MnFeSi8 (Cmmm)
functional: GGA-PBEsol
lattice parameter along the a axis: 5.256 Å
cell parameter along the b axis: 10.21 Å
c-axis lattice parameter: 5.262 Å
density: 3.945 g/cm³
nearest-neighbor distance averaged over all atoms: 2.296 Å

D03 triiron aluminide
functional: TM
magnetization M: 1.50 μB per atom
measured: saturation moment per atom = 1.3 μB